At the rev-vdW-DF2 level, a bilayer of GaSe-type GaInS2 (S-In-Ga-S from the bottom) on ZrS2 sliding from AbC AccA to AbC BaaB stacking (sites lettered from the bottom, anions in capitals, strained to a common lattice) (remark: not checked against measurements) shows a unit cell length a of 3.695 angstrom, a Δ(V_vac,top − V_vac,bottom) of -39.6 mV, a switchable out-of-plane polarization P_2D (half the absolute change in dipole per area) of 0.175 pC/m and a peak interlayer shear stress out of AbC AccA stacking of 348 MPa.
At the DFT (LDA) level, a MoSSe homobilayer with atomic sequence Se-Mo-S-S-Mo-Se from the bottom, on the sliding pathway from AbA BcB to AbA CaC (under a normal load of 4 GPa, stacking sequence read from the bottom, uppercase = anion) (remark: not checked against measurements) shows a lattice constant (fixed at the monolayer value) of 3.182 angstrom, a Δ(V_vac,top − V_vac,bottom) of 307.2 mV, a switchable out-of-plane polarization P_2D (half the absolute change in dipole per area) of 1.360 pC/m, a sliding barrier ΔE of 47.68 meV per unit cell, an energy barrier per unit area for interlayer sliding of 5.439 meV/Å² and a theoretical shear strength for interlayer slip of 1488 MPa.
According to rev-vdW-DF2, an α-In2Se3-type Ga2Te3 bilayer with the fourfold sides facing outward, sliding AbBcA BaCcB → AbBcA CbAaC (bottom-up stacking notation, uppercase anions) (remark: not checked against measurements; a layer's own planes slip at some shifts, so it may keep its form only by symmetry) has a lattice constant (fixed at the monolayer value) of 4.119 angstrom.
According to r2SCAN+rVV10, a bilayer of GaSe-type Ga2SSe (S-Ga-Ga-Se from the bottom) on HfS2 sliding from AbC AccA to AbC BaaB stacking (sites lettered from the bottom, anions in capitals, strained to a common lattice) (remark: not checked against measurements) has a unit cell length a of 3.646 angstrom, an equibiaxial strain in the HfS2 layer of 0.52 %, a biaxial strain of the GaSe-type Ga2SSe (S-Ga-Ga-Se from the bottom) layer of -0.50 %, a magnitude of the electrostatic potential step across a lone GaSe-type Ga2SSe layer on this lattice of 0.215 V, a Δ(V_vac,top − V_vac,bottom) of -35.8 mV and a switchable out-of-plane polarization P_2D (half the absolute change in dipole per area) of 0.159 pC/m.
At the r2SCAN+rVV10 level, an α-In2Se3-type monolayer of In2SSe2 (Se-In-S-In-Se from the bottom) (optimized from a polar initial structure, lower metal tetrahedrally and upper metal octahedrally coordinated) shows a unit cell length a of 3.990 angstrom.
According to optB86b-vdW, an untwisted (0°) bilayer of MgBr2 atop SnSe2 under in-plane interlayer translation from AbC AbC to AbC BcA (stacking listed bottom to top, anions in uppercase, layers strained to a common in-plane lattice constant) (remark: not checked against measurements) has a unit cell length a of 3.829 angstrom, a Δ(V_vac,top − V_vac,bottom) of -29.6 mV and a switchable out-of-plane polarization P_2D (half the absolute change in dipole per area) of 0.131 pC/m.
At the rev-vdW-DF2 level, 4 layers of GaSe stacked AbbA CaaC AccA CaaC (anion sites in capitals) (bottom-up stacking notation, uppercase anions) (remark: not checked against measurements) shows a lattice constant (fixed at the monolayer value) of 3.783 angstrom, a potential step (top vacuum minus bottom vacuum) of 24.6 mV and an out-of-plane dipole moment per unit area P_2D (positive upward) of 0.218 pC/m.